First-principles data

We ran r2SCAN meta-GGA on MnAs4 in C2/m, #12 and found that its elastic stiffness C11 is 88.8 GPa, its elastic stiffness C12 is 21.9 GPa, its elastic stiffness C13 is 17.9 GPa, its elastic stiffness C22 is 66.0 GPa, its elastic stiffness C23 is 31.5 GPa and its elastic stiffness C33 is 83.3 GPa.